First-principles data

Compound & Case & Method & Remark & ΔBE (Mo 3d, same atom, with defect minus without) [eV] \\
\hline
amorphous Al₂O₃ film with Mo(110) top and bottom electrodes and 6.2 × 10¹⁴ cm⁻² of extra oxygen & Mo atom (bonded to 3 O at 2.18 to 2.40 Å and 7 Mo at 2.63 to 3.29 Å; 3.1 Å from the defect's centre; in the electrode's outer plane) at La on Mo's site (0.6 Å outside the electrode's outer plane) in a stack & LAK ΔSCF on r²SCAN geometries & atoms' shifts narrowly missed their lab check; one small model of the interface; the stack has a lower, rebuilt form & -0.18 \\